Computed values

formula & symmetry & case & functional & remark & result \\
\hline
InSO₃H & P-1 & - & r²SCAN & - & electron effective mass 0.77 mₑ \\
UMn$_{4}$P$_{2}$(001) & #136 & film 8.9 angstroms in thickness & r²SCAN & doubtful & DOS near E$_{F}$ (about ±0.2 eV) 1.366 states/eV per atom \\
V$_{12}$AuGa$_{3}$ & #47 & - & HISS & - & DOS near E$_{F}$ (about ±0.4 eV) 0.725 states/eV per atom \\
W3MoSe4Te4 & P-6m2 & Ta substituting for Mo, 1 in 4 & vdW-DF3-opt2 & doubtful: it includes the strain energy of another functional's geometry & energy of substitution -0.68 eV \\